| crystal | symmetry | system | functional | remark | E_vac − EF [eV] | observed |
|---|---|---|---|---|---|---|
| Zr2Nb2C3 | C2/m | (001) surface, 16.0 Å film | DFT (PBEsol) | - | 3.62 | - |
| Co₄Sn₆Y | I4̄2m | (001) surface plane, film thickness 13.9 Å | OFR2 | - | 4.64 | - |
| Hf2NiGeSi | C2/m | (010) surface, 7.7 Å film | r2SCAN meta-GGA | - | 4.39 | - |
| MoRhTaTi | F4̄3m | (110) surface plane, film thickness 4.4 Å | r2SCAN meta-GGA | - | 4.35 | - |
| Bi₂Hg | P3̄m1 | (101̄0) surface plane, film thickness 15.6 Å | v2-sregTM | - | 4.17 | - |
| AsB₃N₂ | I4̄m2 | (100) surface plane, film thickness 5.7 Å | PBEsol+D3(BJ) | doubtful | 4.05 | - |
| La₂Rh | - | slab model of the (112̄0) surface, approximately 8 Å thick, with Ce on the outermost La sites | DFT (PBEsol) | - | 3.14 | - |
| Mo₃Ta₄ | C2/m | (001) surface plane, film thickness 14.1 Å | DFT (PBEsol) | - | 3.96 | - |
| Ni3CuAl2 | P4/mmm | (110) surface, 4.1 Å film | r²SCAN+rVV10 | - | 4.78 | - |
| Ba₂IrO₃ | Immm | (010) surface plane, film thickness 8.0 Å | SG4 | - | 2.13 | - |
| hcp Hf | P6₃/mmc | (0001) surface plane, film thickness 15.0 Å | r2SCAN meta-GGA | - | 4.48 | Hf (P63/mmc): work function 3.9 eV (commercially pure, 0.2-3% Zr) |
| La₂Pd₂Pt | Immm | (100) surface plane, film thickness 12.4 Å | rev-vdW-DF2 | - | 3.38 | - |